DFT (r2SCAN) gives V5W4Mn (P4/mmm) an average volume per atom of 14.2 A^3/atom.
r2SCAN+rVV10 gives C4H12Cl4FeP (#186) an electron DOS mass mde of 14 m_e, an effective density of states at the conduction band edge at room temperature of 1.3e+21 cm⁻³, a separation between the lowest conduction band and the next one of the same spin of 0.00 eV, a hole eff. mass of 5.4 m_e, a hole DOS effective mass of 6.9 m_e and a NV (300 K) of 4.6e+20 cm⁻³.
DFT (r2SCAN) gives Fe2Co5SiB2 (#127) a mean Bader basin volume V_Bader of Fe of 10.1 Å3, a mean Bader basin volume V_Bader of Co of 10.5 Å3, a mean Bader basin volume V_Bader of Si of 10.7 Å3 and a mean Bader basin volume V_Bader of B of 7.3 Å3.
DFT (r2SCAN) predicts that Sc3MgO (#8) has a maximum ρλ over the transport axes of 39.9 ×10⁻¹⁶ Ω m².
hybrid DFT (HSE06) predicts that Ba3MgIr2O9 (#194) has a computed minimum direct energy gap of 1.09 eV.
DFT (r2SCAN) gives Zr3Co (#121) an electronic density of states at the Fermi level N(EF) of 1.07 per eV per atom.
r2SCAN+rVV10 shifted to the HSE06 gap predicts that 2H epsilon-gallium selenide has a computed optical absorption onset relative to Eg of 0.25 eV, a lowest photon energy with direct absorption coefficient α_dir ≥ 10 μm⁻¹ of 3.58 eV, a linear absorption coefficient (direct transitions, 589 nm) of 1.0 per μm and a limiting efficiency of a 0.5-micrometre-thick solar cell based on the direct absorption spectrum of 17.9 %.
r2SCAN+rVV10 shifted to the HSE06 gap predicts that C14H20CuN4O12Zn (#2) has a computed optical absorption onset relative to Eg of 0.60 eV, a lowest photon energy with direct absorption coefficient α_dir ≥ 10 μm⁻¹ of 3.36 eV, a linear absorption coefficient (direct transitions, 589 nm) of 0.00 per μm and a limiting efficiency of a 0.5-micrometre-thick solar cell based on the direct absorption spectrum of 3.5 %.
r2SCAN+U gives Ba2CdPuO6 (P21/c) a closest Pu–O contact distance of 2.06 Å, a closest Cd–O contact distance of 2.28 Å and a closest Ba–O contact distance of 2.70 Å.
DFT (r2SCAN) predicts that MgB9N (#166) has an effective mass of electrons of 0.45 m_e.
r2SCAN+rVV10 gives BaAg2SiTe2Se2 (C2) an effective mass of electrons of 0.44 m_e.
DFT (r2SCAN) predicts that BaPd2O3 (#141) has an effective mass of electrons of 1.20 m_e.